crystal	space group	case	method	remark	result
rhombohedral AgCd3Ba2	No. 166	in the unit cell of Ba2Mg3Ag	HSE06	-	N(E) within ~0.2 eV of EF 0.761 states/eV per atom
orthorhombic VInO4	-	-	HSE06	-	computed energy band gap 4.71 eV
orthorhombic Hg2ZnSSe2	No. 36	-	r2SCANh	-	computed min. direct gap 0.804 eV
rhombohedral Al3In2Sb4As	No. 160	-	PBE0	-	computed energy band gap 1.20 eV
Li2MgGeTe4	I-4	-1% biaxial strain in the (001) plane	LDA	-	computed min. direct gap 1.219 eV
orthorhombic H2HgNCl	No. 51	uniaxial strain ∥ [010]: -0.5%	HSE06+D3	-	computed energy band gap 3.88 eV
WMo5N3	P3m1	-	r2SCAN+SOC	-	ΔEf -0.27 eV/atom
tetragonal SnRhSc2	No. 123	-	PBEsol	-	ΔEf -0.80 eV/atom
trigonal Ru3P2	No. 164	-	HSE06	without LO-TO splitting	highest optical phonon frequency at Γ 425 cm^-1
monoclinic Cs3Fr3H2Br4	No. 12	-	r2SCAN	without LO-TO splitting	highest optical phonon frequency at Γ 528 cm^-1
trigonal GaBP2	No. 156	-	PBEsol on HSE06 bands + SOC	-	300 K ab-plane hole mobility μh 803.3 cm2/V·s; mobility of holes in the c direction at 300 K 416.1 cm2/V·s; average μh in the strain plane at 300 K 609.7 cm2/V·s; 300 K hole mobility in the direction normal to the strained plane 803.3 cm2/V·s
K4CdBi2	R-3m	-	PBEsol	-	volume per atom 45.7 Å^3/atom